First-principles data

HSE06+D3(BJ) run on SeO2 (C2/c) (remark: doubtful: it relaxed to a cell whose proportions differ from the given one's by over 8%) finished: calculated minimum direct band gap = 4.863 eV
HSE06 hybrid DFT run on ordered Mg0.5Cd0.5CaO2 (#160) finished: calculated minimum direct band gap = 2.950 eV, orientationally averaged effective hole mass (harmonic average) = 1.179 m_0
HSE06 hybrid DFT run on GaBiO4 (#65) finished: calculated minimum direct band gap = 1.086 eV, orientationally averaged effective hole mass (harmonic average) = 1.367 m_0, isotropic shear modulus μ (Hill approximation) = 87.67 GPa, E_Hill = 227.6 GPa, Poisson's ratio (Voigt–Reuss–Hill average) = 0.298, speed of sound (longitudinal, polycrystalline) = 6.109 km/s
DD-r2SCANH run on vacancy-ordered double perovskite Cs2HfBr6 finished: calculated minimum direct band gap = 5.929 eV
HSE06 hybrid DFT run on CsRbH4As2 (Pm) finished: calculated minimum direct band gap = 2.370 eV, orientationally averaged effective hole mass (harmonic average) = 0.636 m_0
GW (G0W0 from PBEsol) run on TiSiC2 (#115) finished: calculated minimum direct band gap = 0.800 eV
LDA (VWN)+SOC run on P2Se3 (#164) (remark: doubtful: the gap is so narrow that the bands may be crossed or inverted) finished: calculated minimum direct band gap = 0.346 eV
HISS+SOC run on cubic antiperovskite Sr3PbO, under biaxial strain of +1% in the (110) plane (remark: doubtful: the gap is so narrow that the bands may be crossed or inverted) finished: calculated minimum direct band gap = 0.097 eV
HSE06 hybrid DFT run on CdZn3S3Te (P3m1), at 2 GPa finished: calculated minimum direct band gap = 1.161 eV
DFT-LDA run on ordered Cs1.5Rb0.5AuAs0.5P0.5 (#6) finished: calculated minimum direct band gap = 0.700 eV
r2SCAN+D3(BJ) run on AgNaSn2Br6 (#146) finished: calculated minimum direct band gap = 3.090 eV
r2SCAN meta-GGA run on CdAlGaSe3Te (#1), under biaxial strain of -1.5% in the (100) plane finished: calculated minimum direct band gap = 2.161 eV